First-principles data

PET-OMat-S (machine-learned potential) gives Pt substituting for Ir (next to 8 Ir and 4 Ni) in Ir3Ni4 in I4/mmm (1 in 15) a substitution energy of 0.1 eV.